GaAl7Zn2Pd6Sr4 [I-42m] | r²SCAN+SOC | theoretical energy gap: 0.0 eV
D022 Al3Ta [I4/mmm], Ag_Ta, site fraction 1/9 | r²SCAN | substitution energy E_sub: 2.4 eV
ScGe [Pnma], (001) face, 5.4 Å thick | HSE | theoretical energy gap: 0.0 eV
Ni3Pt2Co2 [C2/m], (100) face, 4.0 Å thick | EAM (force field) | γ_surf: 2.5 J m⁻²